triclinic RaV₄O₁₀ [P1̄, triclinic]; r2SCAN+U (remark: the magnetic order is undecided); net moment: 0.13 μB/atom